YV4Fe8 (I4/mmm): calculated and measured properties

Lattice constant a: calculated: PBEsol 8.293 Å | expt.: 8.529 Å (ThMn12 type)
Lattice constant c: calculated: PBEsol 4.648 Å | expt.: 4.796 Å (ThMn12 type)